Simulation summary

Crystal, System, Method, Remark, Result
bare W(110) surface, "reaction [C8H18O3P]H* + Hf(NMe2)4 → [C8H18O3P]Hf(NMe2)3* + HNMe2 (Hf(NMe2)4 = tetrakis(dimethylamido)hafnium) at a full inhibitor layer of octylphosphonic acid (bound by OctPO3H2 → PC8H18O3* + ½ H2; 5.4 per nm²), 1.48 nm² surface unit cell, gas-phase pressure of 10 Pa", transition-state theory on rev-vdW-DF2//r2SCAN+rVV10, "not checked against measurements; from a constrained structure, not a true saddle; the final products' energy is unknown; with estimated vibrations", "log10 of the site-normalized net reaction rate in s⁻¹ at 150 °C, with competing channels neglected -110.6; log10 of the site-normalized net reaction rate in s⁻¹ at 250 °C, with competing channels neglected -90.7; log10 of the site-normalized net reaction rate in s⁻¹ at 350 °C, with competing channels neglected -77.2"
OH-terminated amorphous HfO2 (6.7 OH nm⁻²), "reaction Ge2H6 → GeH2(GeH3)* + H*, 1.19 nm² surface unit cell, gas-phase pressure of 10 Pa", transition-state theory on rev-vdW-DF2//r2SCAN+rVV10, "this method missed its lab check on sticking probabilities; one patch of a glass that a learned potential made; other bonds change too; the product can fall back, so it assumes a further step that takes 1 s; the product is barely a minimum; with estimated vibrations", "log10 of the site-normalized net reaction rate in s⁻¹ at 150 °C, with competing channels neglected -24.4; log10 of the site-normalized net reaction rate in s⁻¹ at 250 °C, with competing channels neglected -22.2; log10 of the site-normalized net reaction rate in s⁻¹ at 350 °C, with competing channels neglected -20.8; log10 of the site-normalized net reaction rate in s⁻¹ at 450 °C, with competing channels neglected -19.7"
bare Ru(0001) surface, "reaction Ru(tmm)(CO)3 → Ru(tmm)(CO)2* + CO* (Ru(tmm)(CO)3 = tricarbonyl(trimethylenemethane)ruthenium) at a full inhibitor layer of (dimethylamino)dimethyl(octyl)silane (bound by SiMe2(nOct)(NMe2) → SiC12H28N* + ½ H2; 1.9 per nm²), less one molecule per cell,, 1.57 nm² surface unit cell, gas-phase pressure of 10 Pa", transition-state theory on r2SCAN+rVV10, "not checked against measurements; from a constrained structure, not a true saddle; the rate leaves out the wait in a deeper state, so may be far too fast; the reference layer relaxed to a lower form; the top may be a constrained point on the way into the layer; with estimated vibrations", "log10 of the site-normalized net reaction rate in s⁻¹ at 150 °C, with competing channels neglected 4.1; log10 of the site-normalized net reaction rate in s⁻¹ at 250 °C, with competing channels neglected 3.5; log10 of the site-normalized net reaction rate in s⁻¹ at 350 °C, with competing channels neglected 2.9"
α-cristobalite SiO2(101) surface with 4.9 Cl atoms per nm², "reaction MoOCl4 → MoOCl4(Cl)* (in which the surface's Si-Cl bond parts, with what it took from the surface in brackets), 1.63 nm² surface unit cell, gas-phase pressure of 10 Pa", transition-state theory on optB88-vdW//r2SCAN+rVV10, "r2SCAN+rVV10 missed its lab check on sticking probabilities; the product can fall back, so it assumes a further step that takes 1 s", "log10 of the site-normalized net reaction rate in s⁻¹ at 150 °C, with competing channels neglected -11.3; log10 of the site-normalized net reaction rate in s⁻¹ at 250 °C, with competing channels neglected -10.8; log10 of the site-normalized net reaction rate in s⁻¹ at 350 °C, with competing channels neglected -11.3; log10 of the site-normalized net reaction rate in s⁻¹ at 450 °C, with competing channels neglected -11.6"
clean TiN (100) facet, "reaction Ru(tmm)(CO)3 → Ru(tmm)(CO)2* + CO* (Ru(tmm)(CO)3 = tricarbonyl(trimethylenemethane)ruthenium) at a full inhibitor layer of imidazole (bound by imidazole → C3H3N2* + ½ H2; 3.9 per nm²), less one molecule per cell,, 1.78 nm² surface unit cell, gas-phase pressure of 10 Pa", transition-state theory on rev-vdW-DF2//r2SCAN+rVV10, "not checked against measurements; from a constrained structure, not a true saddle; the inhibitors move aside, over an unknown barrier; the product can fall back, so it assumes a further step that takes 1 s; the top may be a constrained point on the way into the layer; with estimated vibrations", "log10 of the site-normalized net reaction rate in s⁻¹ at 150 °C, with competing channels neglected -4.4; log10 of the site-normalized net reaction rate in s⁻¹ at 250 °C, with competing channels neglected -6.1; log10 of the site-normalized net reaction rate in s⁻¹ at 350 °C, with competing channels neglected -7.3"